When a Cl interstitial (Cl_i) in hexagonal germanium dioxide (in the lowest form on its migration path) is calculated with DFT-HSE06 (remark: not checked against measurements), the V_rel (q = +1, EF = VBM) is 16.3 Å^3 and the Ω_rel for q = +1 with EF at the conduction-band minimum is 25.3 Å^3. We ran r²SCAN+rVV10 on the reaction Si-O + HCl → Si-Cl + H-O of one molecule with one Si-O bond in non-crystalline MgSiO3 (at one 1.62 Å bond picked for a low product, with the attacked Si bonded to 4 O, and the leaving O to 1 Si and 2 Mg at angles of 93° and 145° to the bond) (remark: a learned potential made the glass) and found that its calculated gamma-point energy gap of the simulation cell before exposure to the molecule is 4.24 eV. When the reaction Y-O + HBr → Y-Br + H-O of one molecule with one Y-O bond in amorphous Y2O3 (at one 2.28 Å bond picked for a low transition state and for a low product, with the attacked Y bonded to 5 O, and the leaving O to 4 Y at angles of 92°, 92° and 132° to the bond) is calculated with r²SCAN+rVV10 (remark: this method missed its lab check on reaction energies; a learned potential made the glass; other bonds change too; the search is unsure in glasses with a metal; the molecule falls apart with no barrier; the attacked bond doesn't fully break; includes a lasting rearrangement of the glass), the change in Gibbs free energy on reaction at 1 bar per gaseous species and 25 °C is -1.06 eV, the change in Gibbs free energy on reaction at 1 bar per gaseous species and 400 °C is -0.48 eV and the change in Gibbs free energy on reaction at 1 bar per gaseous species and 900 °C is 0.28 eV. When the reaction Si-O + H2O → Si-OH + H-O of one molecule with one Si-O bond in amorphous TiSi2O6 (at one 1.66 Å bond picked for a low transition state, with the attacked Si bonded to 4 O, and the leaving O to 1 Si and 1 Ti at an angle of 142° to the bond) is calculated with r²SCAN+rVV10 (remark: barely checked against measurements; a learned potential made the glass; other bonds change too; probably about 0.2 eV too low, to judge by coupled cluster on molecules; the search is unsure in glasses with a metal; counted from a lower form of the glass), the saddle-point energy (isolated molecule + pristine glass taken as zero) is -0.08 eV. When diffusion of Sc through the fcc Rh lattice is calculated with DFT-r2SCAN (remark: this method missed its lab check), the Em(Sc_Rh–V_Rh) is 1.83 eV. When gaseous Pt(OH)(hfac) (name: (hexafluoroacetylacetonato)(hydroxo)platinum) is calculated with binary-encounter-Bethe (BEB) theory on G0W0 levels//ωB97X-D3(BJ) (remark: not checked against measurements), the k_ion (Maxwellian electrons, kBT = 2 eV) is 4.6e-16 m³/s, the k_ion (Maxwellian electrons, kBT = 3 eV) is 3.7e-15 m³/s, the k_ion (Maxwellian electrons, kBT = 5 eV) is 2.5e-14 m³/s and the k_ion (Maxwellian electrons, kBT = 10 eV) is 1.4e-13 m³/s. We ran DFT-HSE06 on Zr on Hf's site next to interstitial O in HfO2 in Pca21 (charge -1, spin 1/2, about C1 symmetry, nucleus: Hf with 8 O at 2.02 to 2.88 Å, 2.88 Å from the atom with the most spin) (remark: this charge is never the stable one; the electron may be partly the host's own) and found that its Voronoi spin population of the atom is -0.008 electrons and its integrated d spin density inside the atomic PAW sphere is -0.008 electrons. We ran transition-state theory with Eckart tunneling on PW6B95-D3(BJ)//ωB97X-D3(BJ) on the protonolysis reaction Pt(CH3)I(CO)2(g) + HI(g) → PtI2(CO)2(g) + CH4(g) (remark: the same calculation in ωB97M-V missed its lab check on rates) and found that its log₁₀ of the rate coefficient in cm³ molecule⁻¹ s⁻¹ at 100 °C in the high-pressure limit is -25.7, its log₁₀ of the rate coefficient in cm³ molecule⁻¹ s⁻¹ at 200 °C in the high-pressure limit is -23.2, its log₁₀ of the rate coefficient in cm³ molecule⁻¹ s⁻¹ at 300 °C in the high-pressure limit is -21.5 and its log₁₀ of the rate coefficient in cm³ molecule⁻¹ s⁻¹ at 400 °C in the high-pressure limit is -20.3. When the aqueous cleavage of the Si-O bond of SiF3-OHf(OH)3 (a cluster model of a silicate of Hf) by F⁻ (3 further explicit waters, etchant at 1 mol/L, associative path) is calculated with ωB97M-V/SMD//B3LYP-D4 (remark: this method missed its lab check; includes the metal's uptake of water; the metal may hold too few waters; forms with a further bridge, which can be much lower, were left out), the relative free energy ΔG of the adduct INT3 at 25 °C with the separated reactants as reference is -66.8 kJ/mol, the Gibbs free energy of the fourth transition state (Si-O bond cleavage) relative to the separated reactants at 25 °C is -30.4 kJ/mol and the G_rel of the product complex (25 °C, reference: infinitely separated reactants) is -48.4 kJ/mol. We ran r²SCAN+rVV10 on the ligand transfer F* + SiHCl(CH3)2 → H* + SiFCl(CH3)2, which hands H to a top Al atom (originally bonded to 5 F) on surface site with coordination number 5 on α-AlF3(01-12) (1.92 nm² cell) and found that its H-Al separation at the saddle point (bond formed in the reaction) is 1.57 Å, its Si-F separation at the saddle point (bond formed in the reaction) is 1.91 Å, its silicon-hydrogen distance in the transition-state geometry, for the bond that breaks is 2.38 Å, its fluorine-aluminum distance in the transition-state geometry, for the bond that breaks is 2.36 Å and its lower bound on ν‡, the imaginary frequency at the saddle point is 126 cm-1. When a free-standing ZrO2 slab (parent phase: monoclinic P21/c, orientation: (001), cation layers: 6) (2×1 cell, bare, doped with 1 Hf for Zr per 54 Å² cell, dopants in the second cation layer) is calculated with r²SCAN on r²SCAN+rVV10 geometries (remark: the same calculation in r2SCAN+rVV10 missed its lab check), the segregation energy from the film's middle (negative if favorable) is -0.025 eV per Hf. We ran rev-vdW-DF2 on a SnSSe (Se-Sn-S from the bottom) on PtSe2 bilayer sliding from AbC AcB to AbC BaC stacking (sites lettered from the bottom, anions in capitals, strained to a common lattice) (remark: not checked against measurements; sensitive to the choice of valence shells) and found that its Eb in AbC BaC stacking is 18.96 meV/Å^2, its energy barrier for layer sliding, leaving AbC BaC stacking is 18.44 meV per unit cell, its sliding barrier normalized by interface area, out of AbC BaC stacking is 1.527 meV/Å^2, its energy barrier for layer sliding, leaving AbC AcB stacking is 15.63 meV per unit cell and its peak shear stress τ_max, sliding from the AbC BaC stacking is 319 MPa.